compound, symmetry, case, theory, remark, result
In5Al3AsPSb6, Pm, -, PBEsol, doubtful, Voigt–Reuss–Hill shear modulus 24.16 GPa; VRH Young's modulus 62.29 GPa; isotropic Poisson ratio (VRH) 0.289; estimated Vickers hardness (empirical correlation) 3.649 GPa; polycrystalline longitudinal sound velocity 3.992 km/s; transverse wave speed cT in a polycrystalline solid 2.175 km/s
Li4GeS3O, Cmc21, "aluminum dopant on a germanium site (AlGe), 1 in 4", r²SCAN+rVV10, doubtful, net μ_spin per cell 0.331 μ_B; highest spin moment of any atom 0.043 μ_B